DFT results

Task: estimate the r2SCAN on HSE06 geometries result for a Cu-for-Al substitution in α-Al₂O₃ [R3̄c] (charge 0, spin 1, about C3 symmetry, nucleus: Al with 6 O at 1.84 to 1.98 Å, 3.24 Å from the atom with the most spin, mean of 3 alike) (remark: the isotropic part lacks core polarization).
Answer: ²⁷Al isotropic hyperfine coupling constant -1.80 MHz and ²⁷Al anisotropic hyperfine constant b (A∥ = a + 2b) 0.46 MHz

Q: What does PBEsol on HSE06 geometries give for a N vacancy defect in wurtzite AlN [P6₃mc] (charge 0, spin 1/2, about Cs symmetry, nucleus: Al with 4 N at 1.88 to 1.90 Å, 5.89 Å from the atom with the most spin, mean of 2 alike) (remark: the isotropic part lacks core polarization)?
A: The ²⁷Al isotropic hyperfine coupling constant is 10.5 MHz and the ²⁷Al anisotropic hyperfine constant b (A∥ = a + 2b) is 1.08 MHz.

Task: estimate the DD-PBE0 on HSE06 geometries result for Al on a lattice site neighboring Ga on a lattice site in diamond cubic Si [Fd3̄m] (charge -1, spin 1/2, about C3v symmetry, nucleus: Al with 3 Si at 2.41 Å and 1 Ga at 2.60 Å, part of the defect, 2.6 Å from the atom with the most spin) (remark: the isotropic part lacks core polarization).
Answer: ²⁷Al isotropic hyperfine coupling constant 48.0 MHz and ²⁷Al anisotropic hyperfine constant b (A∥ = a + 2b) 28.3 MHz